First-principles data

Q: What does r2SCAN ΔSCF give for a Ga atom (neighbours O at 1.88, 1.91, 2.06 and 2.08 Å; H at 1.60 Å; nearest metal Ga at 3.05 Å; 1.58 Å from the defect) at an O vacancy holding two H (charge 0; as two H on metals; the missing O was bonded to 3 Ga; nearest metals Ga at 1.6 Å, Ga at 2.1 Å, Ga at 2.8 Å, Ga at 2.9 Å and Zn at 3.3 Å) in a-InGaZnO4 cooled at a rate of 3 × 10¹² K/s (remark: not checked against measurements; a learned potential made the glass; includes a lasting rearrangement of the glass)?
A: The Ga 2p BE shift vs. mean Ga BE of the defect-free film is -0.03 eV.

Q: What does harmonic transition-state theory on r2SCAN+rVV10//rev-vdW-DF2 give for loss of one F atom from adsorbed SiF2I2 to the surface, forming SiFI2* and F*, on Si-terminated WSi2(112) in the tetragonal phase (remark: the same calculation in rev-vdW-DF2 missed its lab check on barriers; a lower path, on which other bonds change too, may exist)?
A: The log10 k_fwd (s⁻¹) at 200 °C is 3.7, the log10 k_fwd (s⁻¹) at 300 °C is 5.3, the log10 k_fwd (s⁻¹) at 400 °C is 6.5 and the log10 of the reactive uptake coefficient per gas-surface collision at T = 300 °C is -7.2.

Task: estimate the rev-vdW-DF2//r2SCAN+rVV10 result for the reaction Si-H* + PH2(tBu) → Si-PH(tBu)* + H2 (PH2(tBu) = (tert-butyl)phosphine) on Si(100)-(2×1), with one H on each dimer atom (1.18 nm² cell) (remark: not checked against measurements).
Answer: ΔE_rxn (separated reactants → separated products) -0.40 eV

Q: What does rev-vdW-DF2 give for loss of H from the side group of cyclo[C(CH(CH2)(CH3))CHCC(CH3)(O)CHCH]* to the surface, giving cyclo[C(CH(CH2)2)CHCC(CH3)(O)CHCH]* + H*, on Ru(10-15)?
A: The C–H distance in the transition state, breaking bond is 1.56 Å, the absolute value of the transition-state imaginary frequency, frozen slab is 962 cm^-1, the transition-state net Bader charge of the adsorbate is -1.44 e and the ZPE difference between transition state and initial state is -0.17 eV.

Task: estimate the r2SCAN + a Boltzmann size-effect model result for CaCu5 (P6/mmm) ((0001) top surface, current along [11-20], single crystal with fully diffuse surfaces) (remark: not checked against measurements; its bulk resistivity comes from a calculation that missed its lab check).
Answer: 295 K resistivity of a square nanowire, 5 nm × 5 nm cross-section 26.4 μΩ-cm, 295 K resistivity of a square nanowire, 10 nm × 10 nm cross-section 17.0 μΩ-cm and 295 K resistivity of a square nanowire, 20 nm × 20 nm cross-section 12.1 μΩ-cm

Q: What does r2SCAN+rVV10 give for an isolated slab with 4 metal-atom layers built from bulk ferroelectric Pca21 ZrO2 in the (010) orientation (polar axis c, bare) (remark: this method missed its lab check)?
A: The Δd_1,2/d_bulk (cation layers counted from the surface, average of both surfaces) is -3.9 % and the Δd_2,3/d_bulk (cation layers counted from the surface, average of both surfaces) is 0.6 %.

Q: What does scalar-relativistic r2SCAN give for the rubidium–lanthanum neutral-atom pair in isolation (lowest electronic state found, spin-unrestricted) (remark: spin-contaminated, so the true ground state's may differ)?
A: The excess of α over β electrons at an interatomic distance of 3.25 Å is 2.

Q: What does PBEsol ΔSCF on r2SCAN geometries give for Si at the B position in hexagonal BN (at the measured lattice, charge +1, atom: B with 3 N at 1.43 to 1.53 Å, 2.7 Å from the defect) (remark: such values missed their lab check, which had only other elements)?
A: The B 1s XPS chemical shift relative to the defect-free host is 1.54 eV.

Q: What does harmonic transition-state theory on r2SCAN+rVV10//rev-vdW-DF2 give for Al(CH3)2* → Al(CH3)* + CH3* on Rh(111) (remark: the same calculation in rev-vdW-DF2 missed its lab check on barriers; no saddle was found on the path; the slab's lower magnetic state isn't used)?
A: The log10 k_fwd (s⁻¹) at 200 °C is 12.9, the log10 k_fwd (s⁻¹) at 300 °C is 13.0, the log10 k_fwd (s⁻¹) at 400 °C is 13.0 and the log10(k_rev/s⁻¹) at 300 °C, per site at unit coverages is 10.6.

Q: What does r2SCAN meta-GGA give for interstitial O2 in amorphous In-Ga-O (In:Ga = 3:1) (charge -1, as a superoxide ion, with O bonded to In at 2.28 Å, In at 2.33 Å, and O bonded to In at 2.50 Å) (remark: a learned potential made the glass)?
A: The oxygen–oxygen bond length is 1.344 Å, the highest defect-mode frequency in the harmonic, fixed-host approximation is 1114 cm^-1 and the average Bader charge of those O atoms is -0.42 e.

Task: estimate the DD-RSH-CAM result for an interstitial N atom in zinc-blende InSb (remark: an unsure finite-size correction; a lower state may be missing; spin-orbit coupling matters here, and is left out; this method missed its lab check).
Answer: (+1/0) level relative to the valence band maximum 0.17 eV and donor ionization energy (+1/0) 0.27 eV

Task: estimate the a mean-field microkinetic model on rev-vdW-DF2 (worse than guessing on published processes) result for thermal ALD of RuAl on Al-terminated RuAl(100) from Ru(acac)3, then Al(CH3)3 (doses: 10 Pa for 2 s then 100 Pa for 10 s, with 5 s purges, acac: acetylacetonate) (remark: this model missed its lab check; the model has no sink for the precursor's carbon, so any that stays limits growth; saturation is unsure, as dense layers rebuild the surface; no growth of RuAl, with solid C favoured; that may be false, as this functional puts deposition too far uphill).
Answer: net Al GPC at 100 °C 0.00 atoms/nm² and net Ru GPC at 100 °C 0.00 atoms/nm²